Computed values

formula, space group, case, functional, result
SrTaO₃, Pm-3m, on the lattice of SrVO3, rMS-RPBEl, DOS within ~0.2 eV of E_F 0.189 states/eV per atom
MnFeGe, P63/mmc, at 6 GPa, r²SCAN, DOS within ~0.2 eV of E_F 1.013 states/eV per atom; spin polarisation in the vicinity of the Fermi level -69.66 %; maximum local spin moment 3.448 μ_B